Calculated properties

At the HSE06 on r2SCAN geometries level, an H atom (neighbours Zn at 1.75 Å (which has 3 O), In at 1.85 Å (3 O); nearest O at 2.27 and 2.63 Å) at an O vacancy with one H 2.2 Å away (charge 0; as H on metal; the missing O was bonded to 2 In and 1 Ga; the metals nearest to the vacant site are In at 1.7 Å, Ga at 1.9 Å, In at 2.9 Å, Zn at 3.2 Å and In at 3.4 Å) in amorphous mixed oxide of indium, gallium and zinc in the atomic proportions 3:1:1 (remark: not checked against measurements; a learned potential made the glass; it may ionize in a larger cell; this form is never the stable one in HSE06) shows an isotropic ¹H hyperfine coupling of 239 MHz, a principal ¹H hyperfine value (smallest in size) of 235 MHz, a principal ¹H hyperfine value (middle in size) of 238 MHz and a principal ¹H hyperfine value (largest in size) of 245 MHz.